DFT results

| compound | system | functional | remark | result |
|---|---|---|---|---|
| gaseous Sc(SiMe3)Cl2 | name: dichloro(trimethylsilyl)scandium | ωB97M-V//ωB97X-D3(BJ) | not checked against measurements | vertical ionization energy 8.25 eV; adiabatic ionization energy (the cation is rearranged) 7.28 eV; vertical electron affinity 1.38 eV; adiabatic electron affinity 1.75 eV; anion vertical detachment energy 2.01 eV |
| gaseous TiCp(OH)2 | name: (cyclopentadienyl)dihydroxotitanium | ωB97M-V//ωB97X-D3(BJ) | not checked against measurements | vertical ionization energy 7.02 eV; adiabatic ionization energy 6.86 eV |
| gaseous imidazole | - | PBE0-D3(BJ)//ωB97X-D3(BJ) | - | vertical ionization energy 8.95 eV; adiabatic ionization energy 8.65 eV |
| gaseous Nb(O)Me2 | name: dimethyloxoniobium | B2GP-PLYP-D3(BJ)//ωB97X-D3(BJ) | not checked against measurements | vertical ionization energy 7.47 eV; adiabatic ionization energy 7.24 eV; vertical electron affinity 0.77 eV |
| gaseous BH(NH2) | name: amidohydridoboron | ωB97M-V//ωB97X-D3(BJ) | not checked against measurements | vertical ionization energy 7.92 eV; adiabatic ionization energy 6.78 eV |
| gaseous Cu(NH2) | name: amidocopper | PBE0-D3(BJ)//ωB97X-D3(BJ) | not checked against measurements | vertical ionization energy 8.32 eV; adiabatic ionization energy 7.85 eV; vertical electron affinity 0.71 eV; adiabatic electron affinity 0.74 eV; anion vertical detachment energy 0.78 eV |
| gaseous SrMe | name: methylstrontium | PBE0-D3(BJ)//ωB97X-D3(BJ) | not checked against measurements | vertical ionization energy 5.19 eV; adiabatic ionization energy 5.16 eV; vertical electron affinity 0.80 eV; adiabatic electron affinity 0.83 eV; anion vertical detachment energy 0.83 eV |
| gaseous TeBr | name: tellurium monobromide | ωB97M-V//ωB97X-D3(BJ) | not checked against measurements | vertical ionization energy 8.76 eV; adiabatic ionization energy 8.72 eV; vertical electron affinity 2.19 eV; adiabatic electron affinity 2.32 eV; anion vertical detachment energy 2.37 eV |
| gaseous MgI(NH2) | name: amidoiodomagnesium | ωB97M-V//ωB97X-D3(BJ) | not checked against measurements | vertical ionization energy 9.07 eV; adiabatic ionization energy 8.83 eV; vertical electron affinity 0.14 eV; adiabatic electron affinity 0.66 eV; anion vertical detachment energy 1.36 eV |
| gaseous Al(NH3) | name: amminealuminium | CCSD(T)//ωB97X-D3(BJ) | not checked against measurements; a structure keeps a stray imaginary mode | vertical ionization energy 4.94 eV; adiabatic ionization energy 4.96 eV; adiabatic electron affinity (the anion is in loosely held pieces) 0.14 eV |
| gaseous CuCl(thf) | name: chloro(tetrahydrofuran)copper | r2SCAN-D4//ωB97X-D3(BJ) | not checked against measurements; the double hybrid and the other functionals disagree | vertical ionization energy 8.31 eV; adiabatic ionization energy 8.03 eV |
| gaseous CaH | name: calcium monohydride | ωB97M-V//ωB97X-D3(BJ) | not checked against measurements | vertical ionization energy 5.57 eV; adiabatic ionization energy 5.54 eV; vertical electron affinity 0.79 eV; adiabatic electron affinity 0.84 eV; anion vertical detachment energy 0.85 eV |
| gaseous GeH2(C2H4) | name: (ethylene)dihydridogermanium | B2GP-PLYP-D3(BJ)//ωB97X-D3(BJ) | not checked against measurements | vertical ionization energy 8.33 eV; adiabatic ionization energy 7.78 eV; adiabatic electron affinity (the anion is rearranged) 0.39 eV; anion vertical detachment energy (the anion is rearranged) 1.14 eV |
| gaseous Hf(NH2) | name: amidohafnium | r2SCAN-D4//ωB97X-D3(BJ) | not checked against measurements | vertical ionization energy 6.30 eV; adiabatic ionization energy 6.21 eV |
| gaseous Bi(vinyl) | name: vinylbismuth | CCSD(T)//ωB97X-D3(BJ) | not checked against measurements | vertical ionization energy 7.48 eV; adiabatic ionization energy 7.49 eV; vertical electron affinity 1.08 eV; adiabatic electron affinity 1.16 eV; anion vertical detachment energy 1.13 eV |
| gaseous SiH2(thf) | name: dihydrido(tetrahydrofuran)silicon | PBE0-D3(BJ)//ωB97X-D3(BJ) | not checked against measurements | vertical ionization energy 7.23 eV; adiabatic ionization energy 6.46 eV; adiabatic electron affinity (the anion is in loosely held pieces) 0.55 eV; anion vertical detachment energy (the anion is in loosely held pieces) 1.49 eV |
| gaseous Si(CH2SiMe3)F3 | name: trifluoro(trimethylsilylmethyl)silane | PBE0-D3(BJ)//ωB97X-D3(BJ) | not checked against measurements | vertical ionization energy 10.47 eV; adiabatic ionization energy 9.49 eV |
| gaseous TaF(OH) | name: fluoro(hydroxo)tantalum | B2GP-PLYP-D3(BJ)//ωB97X-D3(BJ) | not checked against measurements; a ground state's spin is unsure | vertical ionization energy 7.58 eV; adiabatic ionization energy 7.29 eV; vertical electron affinity 0.98 eV; adiabatic electron affinity 1.00 eV; anion vertical detachment energy 1.03 eV |
| gaseous MoOS2 | name: oxodisulfidomolybdenum | ωB97M-V//ωB97X-D3(BJ) | not checked against measurements | vertical ionization energy 9.31 eV; vertical electron affinity 3.28 eV; adiabatic electron affinity 3.66 eV; anion vertical detachment energy 4.01 eV |
| gaseous TiF(OH)3 | name: fluorotrihydroxotitanium | CCSD(T)//ωB97X-D3(BJ) | not checked against measurements | vertical ionization energy 12.13 eV; adiabatic ionization energy 10.91 eV; adiabatic electron affinity 0.62 eV |
| gaseous MgCpH | name: (cyclopentadienyl)hydridomagnesium | PBE0-D3(BJ)//ωB97X-D3(BJ) | not checked against measurements | vertical ionization energy 8.94 eV; adiabatic ionization energy 8.49 eV |
| gaseous CF2ClCF2Cl | name: 1,2-dichlorotetrafluoroethane | B2GP-PLYP-D3(BJ)//ωB97X-D3(BJ) | - | vertical ionization energy 12.26 eV |
| gaseous MnCp(OH) | name: (cyclopentadienyl)(hydroxo)manganese | r2SCAN-D4//ωB97X-D3(BJ) | not checked against measurements | vertical ionization energy 7.55 eV; adiabatic ionization energy 7.34 eV; vertical electron affinity 0.12 eV; adiabatic electron affinity 0.31 eV; anion vertical detachment energy 0.55 eV |
| gaseous AsBr | name: arsenic monobromide | B2GP-PLYP-D3(BJ)//ωB97X-D3(BJ) | not checked against measurements | vertical ionization energy 8.77 eV; adiabatic ionization energy 8.70 eV; vertical electron affinity 1.18 eV; adiabatic electron affinity 1.32 eV; anion vertical detachment energy 1.40 eV |
| gaseous Hf(SiH3)(OMe)3 | name: trimethoxo(silyl)hafnium | B2GP-PLYP-D3(BJ)//ωB97X-D3(BJ) | not checked against measurements | vertical ionization energy 8.51 eV; adiabatic ionization energy 7.76 eV |
| gaseous SnMe2Br2 | name: dibromodimethyltin | PBE0-D3(BJ)//ωB97X-D3(BJ) | not checked against measurements | vertical ionization energy 9.61 eV; adiabatic ionization energy 9.24 eV; adiabatic electron affinity 1.33 eV; anion vertical detachment energy 2.76 eV |
| gaseous NCl2 | name: nitrogen dichloride | PBE0-D3(BJ)//ωB97X-D3(BJ) | not checked against measurements | vertical ionization energy 10.32 eV; adiabatic ionization energy 10.10 eV; vertical electron affinity 1.49 eV; adiabatic electron affinity (the anion is in loosely held pieces) 2.03 eV; anion vertical detachment energy (the anion is in loosely held pieces) 4.02 eV |
| gaseous CN | name: cyano radical | CCSD(T)//ωB97X-D3(BJ) | not checked against measurements | vertical ionization energy 14.31 eV; vertical electron affinity 3.84 eV; anion vertical detachment energy 3.85 eV |
| gaseous SnF4(NCMe) | name: (acetonitrile)tetrafluorotin | ωB97M-V//ωB97X-D3(BJ) | not checked against measurements; probably too low, as the hole spreads too widely | vertical ionization energy 13.42 eV |
| gaseous TeHBr | name: bromohydridotellurium | B2GP-PLYP-D3(BJ)//ωB97X-D3(BJ) | not checked against measurements | vertical ionization energy 8.71 eV; adiabatic ionization energy 8.69 eV; vertical electron affinity 0.77 eV; adiabatic electron affinity 1.82 eV; anion vertical detachment energy 2.63 eV |
| gaseous Co(acac)3 | name: tris(acetylacetonato)cobalt | B2GP-PLYP-D3(BJ)//ωB97X-D3(BJ) | not checked against measurements | vertical ionization energy 8.00 eV; vertical electron affinity 0.65 eV; adiabatic electron affinity 2.49 eV; anion vertical detachment energy 3.78 eV |
| gaseous NbMe4 | name: tetramethylniobium | CCSD(T)//ωB97X-D3(BJ) | not checked against measurements | vertical ionization energy 6.47 eV; adiabatic ionization energy 6.20 eV; vertical electron affinity 0.38 eV; adiabatic electron affinity 0.77 eV; anion vertical detachment energy 1.02 eV |